First-principles data

RhRuSrP2 [I-4m2], Hf on the Sr site (HfSr), substituted fraction x = 1/5 by LDA → near-Fermi-level density of states (DOS, window half-width ≈ 0.4 eV) 0.498 states/eV per atom
CdTlSb, thin (010)-oriented layer, about 10 Å thick, with indium in place of the outermost thallium by PBEsol → CBM depth below vacuum 4.01 eV